Simulation summary

Task: estimate the optB88-vdW result for CrMn3O8 (space group C2/m) (-1.6% uniaxial strain along [001]).
Answer: total magnetic moment per atom 0.09 μ_B/atom